First-principles data

elemental silicon, Au_Si-C_Si pair, charge 0, spin 1/2, about Cs symmetry, nucleus: Si with 4 Si at 2.35 to 2.38 Å, 5.86 Å from the atom with the most spin, mean of 2 alike by PBEsol on HSE06 geometries -> atomic spin population (Voronoi partitioning) 0.033 electrons